Computed values

Crystal	Case	Method	Remark	d$_{min}$(H_molecule–Hf_surface) [Å]	net Bader charge of the adsorbed molecule [e]
amorphous HfO$_2$ surface bearing 6.7 OH groups per nm²	SiH4 adsorbed, 1.19 nm² supercell	r2SCAN+rVV10	one patch of a glass that a learned potential made	2.57	0.01